Computed values

- KNaLiBr3 (P21/m): r2SCAN + SOC VB spin splitting 0.00 meV, valence-band spin-splitting coefficient α 0.00 eV Å, spin-orbit-induced spin splitting in the conduction band 0.00 meV, spin-splitting parameter α of the conduction band 0.00 eV Å
- Bi3TeCl7 (P3m1): r2SCAN + SOC VB spin splitting 190 meV, spin-orbit-induced spin splitting in the conduction band 0.00 meV